According to LDA, SrPdBi2O6 (space group R3) has an electron effective mass of 1.01 electron masses.
At the HLE17 level, Al1 P1 Rb1 (space group C2/m) shows an electron effective mass of 0.50 electron masses.
At the r2SCAN level, cubic TlBr (space group Pm-3m) shows an electron effective mass of 0.22 electron masses. In the lab, it shows an electron mass of 0.5 m_e (cubic, polaron).
At the PBEsol level, Mg2NCl (space group R-3m) shows an electron effective mass of 0.24 electron masses.
According to r2SCAN, CaNiF6 (space group R-3) (remark: doubtful) has an electron effective mass of 4.65 electron masses.
At the r2SCAN level, C14H18Br2At2N2 (space group P-1) (remark: doubtful) shows an electron effective mass of 4.22 electron masses.
At the PBEsol level, Na2LiAu3C6 (space group R32) shows an electron effective mass of 0.31 electron masses.
At the r2SCAN level, SnGe4S3Te2 (space group R3m) shows an electron effective mass of 0.26 electron masses.
According to N12, Ca4Sn3O10 (space group I4/mmm) has an electron effective mass of 0.35 electron masses.
At the GLLB-SC level, Na2 S1 Se3 Ta2 (space group P3m1) (+1% biaxial strain in the (0001) plane) shows an electron effective mass of 0.58 electron masses.
According to r2SCAN, Al1 As3 Ga2 (space group Cm) has an electron effective mass of 0.08 electron masses.
At the OFR2 level, Al1 Ca1 In1 Se4 (space group I-4) (+2% biaxial strain in the (100) plane, other dimensions held) shows an electron effective mass of 0.31 electron masses.
At the GLLB-SC level, S (space group P3_221) (at 0.5 GPa) shows an electron effective mass of 0.90 electron masses.
At the LDA level, Bi1 Ga1 Nb2 Rh2 (space group I-42d) (remark: doubtful) shows an electron effective mass of 0.20 electron masses.
At the mTASK level, matlockite-type BiOBr shows an electron effective mass of 0.38 electron masses.
According to PBEsol, InAl2As3 (space group Imm2) (-1% uniaxial strain along [001]) has an electron effective mass of 0.07 electron masses.
According to TASK, As1 B2 P1 (space group I-42d) (+1.6% uniaxial strain along [001]) has an electron effective mass of 0.28 electron masses.
At the r²SCAN+D3(BJ) level, ZrTi3S8 (space group R-3m) shows an electron effective mass of 0.53 electron masses.
According to HSE06+D3(BJ), C6H4ClNO (space group P2_1) (at 1.5 GPa) (remark: doubtful) has an electron effective mass of 6.07 electron masses.
According to PBEsol, Ca3 In3 O14 Si2 Ta1 (space group P321) (on the lattice of Ca3Ga3Si2TaO14) has an electron effective mass of 0.51 electron masses.
At the LDA level, RbScS2 (space group P63/mmc) shows an electron effective mass of 0.59 electron masses.
According to r²SCAN+rVV10, Mg2 Se1 Sn2 Te3 (space group P3m1) has an electron effective mass of 0.45 electron masses.
At the HSE06+D3(BJ) level, C28H32CdO9 (space group C2) (at 3 GPa) shows an electron effective mass of 2.44 electron masses.
According to r2SCAN, AgAlSTe (space group I212121) has an electron effective mass of 0.22 electron masses.